DFT results

Within r²SCAN+rVV10 shifted to the HSE06 gap, Na2LaNdSe4 in P2/m is found to have an index of refraction for 589 nm light polarized perpendicular to the bc-plane of 2.44, a real part of the refractive index for E ∥ c at 589 nm of 2.61 and a refractive index n along [010] at λ = 589 nm of 2.61.
Within r²SCAN+rVV10 shifted to the HSE06 gap, orthorhombic AsSi in Cmc21 is found to have a RI (long-wavelength limit) of 3.13, an ion-clamped dielectric constant of 9.79, a RI at 589 nm of 3.53, a long-wavelength birefringence of 0.216, a 589 nm birefringence of 0.213 and an energy at which direct absorption first reaches 1 per micrometre of 2.27 eV.
Within r²SCAN, MnAuZn2 in I4/mmm is found to have an ε2 at 0.5 eV excluding the intraband (Drude) term of 32, an ε2 at 0.75 eV excluding the intraband (Drude) term of 14, an ε2 at 1 eV excluding the intraband (Drude) term of 11, an ε2 at 1.25 eV excluding the intraband (Drude) term of 9.6, an ε2 at 1.5 eV excluding the intraband (Drude) term of 11 and an ε2 at 2 eV excluding the intraband (Drude) term of 12.
Within r²SCAN, tetragonal CrHfO6Pt in P42nm is found to have a bulk modulus B of 242 GPa.
Within r²SCAN, monoclinic C3NNb4 in P2/c is found to have an unscreened plasma energy of the conduction electrons of 5.16 eV, a minimum Drude plasma frequency over polarization directions of 4.64 eV, a lowest plasmon energy of 18.11 eV, a plasmonic quality factor −ε1/ε2 at 633 nm of 0.92, a fraction of incident sunlight absorbed by an opaque specimen of 34 % and a T_vis of a 10 nm film of 36 %.
Sr2TiNbO6 in P4/mmm was studied in r²SCAN+U, where its bulk modulus (K) equals 186 GPa.
Within r²SCAN, ScCo4Sn6 in I-42m is found to have a number of electrons in occupied 5p states per Sn atom of 2.7 and a Sn 5p-band center vs. EF (occupied states) of -3.81 eV.
monoclinic B2O4Sr in Cc was studied in r²SCAN, where its mean Bader charge on strontium atoms equals 1.68 e, its mean Bader charge on boron atoms equals 2.41 e and its mean Bader charge on oxygen atoms equals -1.63 e.